Simulation summary

SbAs$_{3}$Te$_{6}$ [P2$_{1}$/m, no. 11], no spin by r2SCAN+rVV10 -> volume 31 Å3/atom
Be$_{16}$Zn$_{16}$Te$_{31}$S [Imm2, no. 44] by HSEsol -> calculated band gap 2.4 eV
AlCdAsSe [R3m, no. 160] by a search for surface states (r2SCAN) -> calculated extent of unoccupied surface states into the band gap 0.00 eV, calculated band gap narrowing due to occupied surface states 0.00 eV, calculated portion of the bandgap spanned by surface states 0.00 eV
Hf3Zr6N [Cmc21], (110) surface by r²SCAN -> surface energy per unit area 1.9 J/m^2
magnesium cadmium sulfide Mg$_{4}$CdS$_{5}$ [R3m, no. 160] by r²SCAN -> magnetization M 0.0 μB per atom
Cd3ZnTe4 [P-43m] by derived from a search for surface states (r2SCAN+rVV10) -> surface-to-bulk band gap ratio (semilocal DFT) 99 %
calcium chromium hafnium oxide Ca$_{23}$CrHf$_{4}$O$_{32}$ [P2/m, no. 10], (100)-oriented surface by r²SCAN -> surface energy per unit area 0.8 J/m^2
Rb2TiTeO6 [R3] by r²SCAN -> density ρ 4.61 g/cc, energy above the lowest-energy combination of other phases 9 meV/atom, cohesive energy per atom 4.62 eV atom⁻¹
Ag-Cd compound AgCd$_{3}$ [P$\bar{6}$m2, no. 187] by r2SCAN+rVV10 -> magnetization M 0.0 μB per atom
AlB2-type ZrB$_{2}$ by r2SCAN+rVV10 -> magnetization M 0.0 μB per atom
palladium zinc silicide Pd$_{4}$ZnSi [Pnma, no. 62] by r²SCAN -> magnetization M 0.0 μB per atom
Ba4Ga2O7 [P21/c] by HSE -> calculated smallest direct band-gap energy E$_{g}$,dir 5.07 eV, calculated band gap with SOC 5.04 eV
vanadium carbide V$_{4}$C$_{3}$ [Cmmm, no. 65], interstitial boron by r²SCAN -> binding energy of a single interstitial B atom 0.42 eV, ΔV$_{rel}$(B_i) 5.1 Å3, ΔM$_{tot}$ of the cell on adding one B atom 0.00 Bohr magnetons
Ga$_{2}$Mg$_{2}$Se$_{3}$S$_{2}$ [P$\bar{3}$m1, no. 164] by r2SCAN+rVV10 -> compression modulus 42 GPa
magnesium zinc telluride Mg$_{3}$ZnTe$_{4}$ [P$\bar{4}$3m, no. 215] by the Wannier-Mott model (on r2SCAN's masses and permittivity) (remark: by the Wannier-Mott model) -> calculated exciton binding energy E$_{b}$ accounted for in the optical band gap 0.06 eV
FeBi$_{7}$Sb$_{24}$S$_{48}$ [P1, no. 1] by PBE0 -> bandgap calculated with the PBE0 hybrid functional 2.04 eV
Sc6Ni2Pd [Immm] by r²SCAN -> calculated band gap 0.0 eV
titanium nitride Ti$_{8}$N [P$\bar{3}$m1, no. 164] by r²SCAN -> magnetization M 0.0 μB per atom
barium scandium oxide BaSc$_{2}$O$_{2}$ [I4/mmm, no. 139] by r2SCAN+rVV10 -> magnetization M 0.0 μB per atom
Cu48Sn15As [Fmm2], no spin by r²SCAN -> volume 14 Å3/atom
FePd8 [I4/mmm] by the RPA on formation and cohesion (on r2SCAN's orbitals) -> ΔE$_{f}$^RPA -0.14 eV atom⁻¹, cohesive energy E$_{coh}$ from ACFDT-RPA 3.78 eV atom⁻¹
Ti-Ni-Zn compound TiNiZn$_{2}$ [F$\bar{4}$3m, no. 216], (311)-oriented surface, no spin by r²SCAN -> surface energy per unit area 1.9 J/m^2
Zr-Zn-Ga compound Zr$_{4}$ZnGa$_{3}$ [Pmm2, no. 25], (112)-oriented surface by r²SCAN -> surface energy per unit area 1.8 J/m^2
SnGe$_{4}$Te$_{4}$S [R3m, no. 160] by vdW-DF-cx -> density ρ 6.06 g/cc, energy above the lowest-energy combination of other phases 20 meV/atom
SnZnAg$_{2}$Te$_{3}$S [Cm, no. 8], neutral missing zinc atom, Zn-rich by r2SCAN+rVV10 -> E$_{f}$ 1.7 eV
Ba3Sb2S7 [P1] by r2SCAN+rVV10 -> density ρ 3.95 g/cc, energy above the lowest-energy combination of other phases 103 meV/atom, cohesive energy per atom 4.18 eV atom⁻¹
indium gallium oxide In$_{2}$Ga$_{4}$O$_{9}$ [C2/m, no. 12], (100)-oriented surface by r²SCAN -> surface energy per unit area 0.6 J/m^2
copper titanium sulfide Cu$_{2}$TiS$_{4}$ [Imma, no. 74], (001)-oriented surface by r²SCAN -> surface energy per unit area 0.4 J/m^2
GaZnAsS [R3m, no. 160] by HSE -> calculated band gap 1.5 eV
Pd-Pt compound Pd$_{2}$Pt [P$\bar{3}$m1, no. 164] by r²SCAN -> density ρ 14.99 g/cc, energy above the lowest-energy combination of other phases 9 meV/atom, cohesive energy per atom 4.65 eV atom⁻¹, density of states at the Fermi level 1.50 per eV per atom
Te$_{2}$SeO$_{7}$ [Pmn2$_{1}$, no. 31] by r2SCAN+D4 -> shear modulus μ 20 GPa, Young's modulus 49 GPa
silver bismuth tantalum oxide AgBi$_{3}$Ta$_{12}$O$_{36}$ [P1, no. 1] by r²SCAN -> volume 13 Å3/atom